Simulation summary

## the reaction CH3CH2I* → C2H5* + I* on Ru(0001) precovered with 1.9 (EtCp) per nm², 1.59 nm² cell
harmonic transition-state theory on optB88-vdW//rev-vdW-DF2 results
remark: the same calculation in rev-vdW-DF2 missed its lab check on clean surfaces' barriers; further bonds break past the saddle
log10 of the forward rate constant in s⁻¹ at 200 °C: 11.8
log10 of the forward rate constant in s⁻¹ at 300 °C: 12.0
log10 of the forward rate constant in s⁻¹ at 400 °C: 12.2
common logarithm of the rate constant of the back reaction in s⁻¹ per site, at 300 °C and unit coverages: 0.9

## SiH2CH3* → SiHCH3* + H* on the Si/Ti-terminated C54-TiSi2(131) surface (lattice parameters a < b < c)
harmonic transition-state theory on RPBE//rev-vdW-DF2 results
log10 of the forward rate constant in s⁻¹ at 200 °C: 10.2
log10 of the forward rate constant in s⁻¹ at 300 °C: 10.8
log10 of the forward rate constant in s⁻¹ at 400 °C: 11.2
common logarithm of the rate constant of the back reaction in s⁻¹ per site, at 300 °C and unit coverages: 10.1

## NH3* → NH2* + H* on N-precovered, Si-terminated NbSi2(10-12) (5.9 N/nm²), 1.53 nm² cell
harmonic transition-state theory on optB88-vdW//rev-vdW-DF2 results
remark: the same calculation in rev-vdW-DF2 missed its lab check on clean surfaces' barriers; the surface itself rearranges; the layer rearranges into a lower form than its reference; an adsorbed state may be short-lived; the layer has a lower arrangement that the search missed; counts from the reactant's rearranged layer; the top may be too high, as its layer is in a higher form than the reactant's
log10 of the forward rate constant in s⁻¹ at 200 °C: 1.6
log10 of the forward rate constant in s⁻¹ at 300 °C: 3.4
log10 of the forward rate constant in s⁻¹ at 400 °C: 4.7

## SiHCl3(ads) → SiHCl2(ads) + Cl(ads) on Si-terminated CoSi2(111) at an EtCp precoverage of 3.4 nm⁻², 1.49 nm² cell
harmonic transition-state theory on optB88-vdW//rev-vdW-DF2 results
remark: the same calculation in rev-vdW-DF2 missed its lab check on clean surfaces' barriers; the layer has a lower arrangement that the search missed; the barrier may be too high, as the path starts above the reactants' lowest state; the barrier may be too low, as DFT didn't follow the whole path
log10 of the forward rate constant in s⁻¹ at 200 °C: -4.3
log10 of the forward rate constant in s⁻¹ at 300 °C: -1.3
log10 of the forward rate constant in s⁻¹ at 400 °C: 0.8
log10 of the probability of reaction per impinging gas molecule at 300 °C, provided the layer does not block it: -12.6

## reaction Rh(MeCp)(chd)* → Rh(chd)* + (MeCp)* on Rh(211) precovered with 7.9 NH per nm², 1.78 nm² cell, chd: 1,3-cyclohexadiene
harmonic transition-state theory on rev-vdW-DF2 results
remark: this method missed its lab check on clean surfaces' barriers; getting through the layer probably has a higher barrier; may be too fast, as any rise to the separated fragments isn't counted
log10 of the forward rate constant in s⁻¹ at 200 °C: 3.7
log10 of the forward rate constant in s⁻¹ at 300 °C: 5.0
log10 of the forward rate constant in s⁻¹ at 400 °C: 5.9
log10 of the probability of reaction per impinging gas molecule at 300 °C, provided the layer does not block it: -4.3

## dissociation of adsorbed HI into adsorbed H and I on Mo(110) with 1.8 preadsorbed CH2CHCHCH2 per nm², 1.12 nm² cell
harmonic transition-state theory on RPBE//rev-vdW-DF2 results
remark: the layer has a lower arrangement that the search missed; the saddle is mainly another motion than the bond's breaking
log10 of the forward rate constant in s⁻¹ at 200 °C: 11.5
log10 of the forward rate constant in s⁻¹ at 300 °C: 11.7
log10 of the forward rate constant in s⁻¹ at 400 °C: 11.8
common logarithm of the rate constant of the back reaction in s⁻¹ per site, at 300 °C and unit coverages: -9.8

## the reaction Al(N(CH3)2)3* → Al(N(CH3)2)2* + N(CH3)2* on Al-terminated RuAl(100) precovered with 3.1 N(CH3)2 per nm², 1.61 nm² cell
harmonic transition-state theory on rev-vdW-DF2 results
remark: this method missed its lab check on clean surfaces' barriers; the layer rearranges into a higher form than its reference, and a lower one may exist; the search may have missed a lower arrangement of the layer; may be too fast, as any rise to the separated fragments isn't counted
log10 of the forward rate constant in s⁻¹ at 200 °C: 4.3
log10 of the forward rate constant in s⁻¹ at 300 °C: 5.8
log10 of the forward rate constant in s⁻¹ at 400 °C: 6.9

## reaction Al(dmap)(CH3)2* → Al(dmap)(CH3)* + CH3* on Al-terminated θ-CuAl2(001) precovered with 3.3 dmap per nm², 1.83 nm² cell, dmap: 1-dimethylamino-2-propoxide
harmonic transition-state theory on rev-vdW-DF2 results
remark: this method missed its lab check on clean surfaces' barriers; the surface itself rearranges; the layer rearranges into a higher form than its reference, and a lower one may exist
log10 of the forward rate constant in s⁻¹ at 200 °C: -13.8
log10 of the forward rate constant in s⁻¹ at 300 °C: -9.6
log10 of the forward rate constant in s⁻¹ at 400 °C: -6.7
common logarithm of the rate constant of the back reaction in s⁻¹ per site, at 300 °C and unit coverages: 2.1
log10 of the probability of reaction per impinging gas molecule at 300 °C, provided the layer does not block it: -22.5

## *SiH2OC(CF3)(CHC(CF3)(O)) dissociation to *hfac + *SiH2 on Ir(100), hfac: hexafluoroacetylacetonate
harmonic transition-state theory on RPBE//rev-vdW-DF2 results
remark: the saddle is mainly another motion than the bond's breaking; further bonds break past the saddle
log10 of the forward rate constant in s⁻¹ at 200 °C: 9.5
log10 of the forward rate constant in s⁻¹ at 300 °C: 10.1
log10 of the forward rate constant in s⁻¹ at 400 °C: 10.6
common logarithm of the rate constant of the back reaction in s⁻¹ per site, at 300 °C and unit coverages: 5.6

## the reaction SiH3CH3* → SiH2CH3* + H* on Ni/Si-terminated NiSi(111) precovered with 1.9 acac per nm², 1.54 nm² cell, acac: acetylacetonate
harmonic transition-state theory on RPBE//rev-vdW-DF2 results
remark: the reactant is unbound in this method, so this means little
log10 of the forward rate constant in s⁻¹ at 200 °C: 8.1
log10 of the forward rate constant in s⁻¹ at 300 °C: 8.8
log10 of the forward rate constant in s⁻¹ at 400 °C: 9.2

## SiH3Cl(ads) → SiH3(ads) + Cl(ads) on Si-terminated IrSi(011), axes b < a < c, at an Si precoverage of 7.6 nm⁻², 1.57 nm² cell
harmonic transition-state theory on rev-vdW-DF2 results
remark: this method missed its lab check on clean surfaces' barriers
log10 of the forward rate constant in s⁻¹ at 200 °C: 6.2
log10 of the forward rate constant in s⁻¹ at 300 °C: 7.2
log10 of the forward rate constant in s⁻¹ at 400 °C: 7.8
log10 of the reactive sticking coefficient at 300 °C: -4.7

## reaction Zr(CH3O)(MeCp)2(CH3)* → Zr(MeCp)2(CH3)* + CH3O* on Si-terminated ZrSi2(021) (axes c < a < b)
harmonic transition-state theory on r2SCAN+rVV10//rev-vdW-DF2 results
remark: the same calculation in rev-vdW-DF2 missed its lab check on barriers; an earlier saddle may be higher; only an estimate, as no saddle converged
log10 of the forward rate constant in s⁻¹ at 200 °C: 3.9
log10 of the forward rate constant in s⁻¹ at 300 °C: 5.2
log10 of the forward rate constant in s⁻¹ at 400 °C: 6.2
common logarithm of the rate constant of the back reaction in s⁻¹ per site, at 300 °C and unit coverages: 0.4
log10 of the reactive sticking coefficient at 300 °C: -0.7

## AlH3Br* dissociation to AlH2Br* + H* on the (110) face of Al-terminated D0₂₃ (ZrAl3-type) ZrAl3
harmonic transition-state theory on RPBE//rev-vdW-DF2 results
log10 of the forward rate constant in s⁻¹ at 200 °C: 12.6
log10 of the forward rate constant in s⁻¹ at 300 °C: 12.7
log10 of the forward rate constant in s⁻¹ at 400 °C: 12.8
common logarithm of the rate constant of the back reaction in s⁻¹ per site, at 300 °C and unit coverages: 9.6

## the reaction Sc(Me-amd)Cp2* → Sc(cyclo[CCHCHCHCH])(Me-amd)(Cp)* + H* on Sc/Si-terminated ScSi(010) (axes c < a < b), Me-amd: N,N'-dimethylacetamidinate
harmonic transition-state theory on r2SCAN+rVV10//rev-vdW-DF2 results
remark: the same calculation in rev-vdW-DF2 missed its lab check on barriers; an adsorbate's ring lies on the surface, and has nearly left its metal
log10 of the forward rate constant in s⁻¹ at 200 °C: 4.4
log10 of the forward rate constant in s⁻¹ at 300 °C: 6.0
log10 of the forward rate constant in s⁻¹ at 400 °C: 7.1
common logarithm of the rate constant of the back reaction in s⁻¹ per site, at 300 °C and unit coverages: 1.9

## reaction Mo(cyclo[CCHCHCHCH])* → Mo* + cyclo[CCHCHCHCH]* on Mo/N-terminated β-Mo2N(001)
harmonic transition-state theory on optB88-vdW//rev-vdW-DF2 results
remark: the same calculation in rev-vdW-DF2 missed its lab check on barriers; DFT didn't follow the whole path
log10 of the forward rate constant in s⁻¹ at 200 °C: -1.3
log10 of the forward rate constant in s⁻¹ at 300 °C: 1.3
log10 of the forward rate constant in s⁻¹ at 400 °C: 3.2
common logarithm of the rate constant of the back reaction in s⁻¹ per site, at 300 °C and unit coverages: 5.5

## reaction Al(N(CH3)2)2(Me-amd)* → Al(N(CH3)2)2* + Me-amd* on Al-terminated NiAl(100), Me-amd: N,N'-dimethylacetamidinate
harmonic transition-state theory on r2SCAN+rVV10//rev-vdW-DF2 results
remark: the same calculation in rev-vdW-DF2 missed its lab check on barriers; the barrier may be far too high, as the path may not begin at the reactant's lowest pose
log10 of the forward rate constant in s⁻¹ at 200 °C: 4.7
log10 of the forward rate constant in s⁻¹ at 300 °C: 6.2
log10 of the forward rate constant in s⁻¹ at 400 °C: 7.3
common logarithm of the rate constant of the back reaction in s⁻¹ per site, at 300 °C and unit coverages: 4.8
log10 of the reactive sticking coefficient at 300 °C: 0.0

## surface dissociation step C2H5* + * → CH3CH* + H* on Hf/N-terminated HfN(100)
harmonic transition-state theory on RPBE//rev-vdW-DF2 results
log10 of the forward rate constant in s⁻¹ at 200 °C: -1.8
log10 of the forward rate constant in s⁻¹ at 300 °C: 0.8
log10 of the forward rate constant in s⁻¹ at 400 °C: 2.6
common logarithm of the rate constant of the back reaction in s⁻¹ per site, at 300 °C and unit coverages: 6.8

## reaction Ti(CH3CH(CH2)CH3)CpCl2* → TiCpCl2* + CH3CH(CH2)CH3* on Al-terminated γ-TiAl(110)
harmonic transition-state theory on r2SCAN+rVV10//rev-vdW-DF2 results
remark: the same calculation in rev-vdW-DF2 missed its lab check on barriers; a lower path, on which other bonds change too, may exist; the slab's lower magnetic state isn't used
log10 of the forward rate constant in s⁻¹ at 200 °C: 3.5
log10 of the forward rate constant in s⁻¹ at 300 °C: 5.3
log10 of the forward rate constant in s⁻¹ at 400 °C: 6.6

## SiH2I2* → SiHI2* + H* on F-precovered, Si-terminated TaSi2(10-12) (15.7 F/nm²), 1.53 nm² cell
harmonic transition-state theory on optB88-vdW//rev-vdW-DF2 results
remark: the same calculation in rev-vdW-DF2 missed its lab check on clean surfaces' barriers; the surface itself rearranges; it may split as it lands; the layer has a lower arrangement that the search missed; the layer rearranges into a lower form than its reference; the search may have missed a lower arrangement of the layer; may include a further rebuilding of the surface
log10 of the forward rate constant in s⁻¹ at 200 °C: 0.1
log10 of the forward rate constant in s⁻¹ at 300 °C: 2.2
log10 of the forward rate constant in s⁻¹ at 400 °C: 3.7

## surface reaction SiH2F(a) → SiHF(a) + H(a) on the Si termination of HfSi(210) (unit cell axes b < c < a)
harmonic transition-state theory on r2SCAN+rVV10//rev-vdW-DF2 results
remark: the same calculation in rev-vdW-DF2 missed its lab check on barriers
log10 of the forward rate constant in s⁻¹ at 200 °C: 10.5
log10 of the forward rate constant in s⁻¹ at 300 °C: 11.0
log10 of the forward rate constant in s⁻¹ at 400 °C: 11.3
common logarithm of the rate constant of the back reaction in s⁻¹ per site, at 300 °C and unit coverages: 12.1

## the reaction SiCl4* → SiCl3* + Cl* on Si-terminated Mo3Si(110) precovered with 4.4 Cl per nm², 1.35 nm² cell
harmonic transition-state theory on optB88-vdW//rev-vdW-DF2 results
remark: the same calculation in rev-vdW-DF2 missed its lab check on clean surfaces' barriers; DFT didn't follow the whole path
log10 of the forward rate constant in s⁻¹ at 200 °C: 8.9
log10 of the forward rate constant in s⁻¹ at 300 °C: 9.5
log10 of the forward rate constant in s⁻¹ at 400 °C: 9.8
common logarithm of the rate constant of the back reaction in s⁻¹ per site, at 300 °C and unit coverages: -1.3

## surface step SiH4* + I* ⟶ SiH3* + HI* on Mo5Si3(110) terminated by Si
harmonic transition-state theory on RPBE//rev-vdW-DF2 results
remark: the barrier may be too low, as DFT didn't follow the whole path; a much lower path may exist
log10(kf/s⁻¹) at 200 °C, per site at unit coverages: -8.7
log10(kf/s⁻¹) at 300 °C, per site at unit coverages: -4.7
log10(kf/s⁻¹) at 400 °C, per site at unit coverages: -1.9
common logarithm of the rate constant of the back reaction in s⁻¹ per site, at 300 °C and unit coverages: 6.0

## decomposition of Si2H6* to SiH3SiH2* + H* on Ru/Si-terminated RuSi(110) in the CsCl structure type, preloaded with 14.4 Si/nm², 0.97 nm² cell
harmonic transition-state theory on r2SCAN+rVV10//rev-vdW-DF2 results
remark: the same calculation in rev-vdW-DF2 missed its lab check on clean surfaces' barriers
log10 of the forward rate constant in s⁻¹ at 200 °C: 5.4
log10 of the forward rate constant in s⁻¹ at 300 °C: 6.5
log10 of the forward rate constant in s⁻¹ at 400 °C: 7.3
log10 of the reactive sticking coefficient at 300 °C: -5.9

## reaction Ta((CH3)3CN)(N(CH3)2)3* → Ta(CH3C(CH2)(CH3)N)(N(CH3)2)3* + H* on N-terminated ε-TaN(10-11)
harmonic transition-state theory on optB88-vdW//rev-vdW-DF2 results
remark: the same calculation in rev-vdW-DF2 missed its lab check on barriers
log10 of the forward rate constant in s⁻¹ at 200 °C: 8.9
log10 of the forward rate constant in s⁻¹ at 300 °C: 9.5
log10 of the forward rate constant in s⁻¹ at 400 °C: 10.0
common logarithm of the rate constant of the back reaction in s⁻¹ per site, at 300 °C and unit coverages: 2.0
log10 of the reactive sticking coefficient at 300 °C: 0.0

## reaction ScCp2Cl* → ScCp2* + Cl* on Al/Sc-terminated Al3Sc(111) precovered with 10.3 H per nm², 2.03 nm² cell
harmonic transition-state theory on optB88-vdW//rev-vdW-DF2 results
remark: the same calculation in rev-vdW-DF2 missed its lab check on clean surfaces' barriers; may be too fast, as any rise to the separated fragments isn't counted
log10 of the forward rate constant in s⁻¹ at 200 °C: 6.5
log10 of the forward rate constant in s⁻¹ at 300 °C: 7.5
log10 of the forward rate constant in s⁻¹ at 400 °C: 8.3

## the reaction Si2Cl6* → 2 SiCl3* on Si-terminated NiSi2(111) precovered with 7.8 Cl per nm², 1.15 nm² cell
harmonic transition-state theory on RPBE//rev-vdW-DF2 results
remark: only an estimate, as no saddle converged; may be too fast, as any rise to the separated fragments isn't counted; the reactant is unbound in this method, so this means little
log10 of the forward rate constant in s⁻¹ at 200 °C: -13.4
log10 of the forward rate constant in s⁻¹ at 300 °C: -8.6
log10 of the forward rate constant in s⁻¹ at 400 °C: -5.2

## reaction AlH3(N(CH3)3)* → AlH2(N(CH3)3)* + H* on Al-terminated Al3Ti(110) precovered with 6.4 I per nm², 1.4 nm² cell
harmonic transition-state theory on r2SCAN+rVV10//rev-vdW-DF2 results
remark: the same calculation in rev-vdW-DF2 missed its lab check on clean surfaces' barriers; an adsorbed state may be short-lived; the layer has a lower arrangement that the search missed; may be too fast, as any rise to the separated fragments isn't counted
log10 of the forward rate constant in s⁻¹ at 200 °C: 11.1
log10 of the forward rate constant in s⁻¹ at 300 °C: 11.5
log10 of the forward rate constant in s⁻¹ at 400 °C: 11.7